DFT results

When SnPbGe<sub>2</sub> (Pmm2) is calculated with GGA-PBE, the electronic density of states near the Fermi level (within about 0.2 eV) is 0.183 states/eV per atom and the avg. Fermi velocity v<sub>F</sub> is 5.711 10⁵ m/s.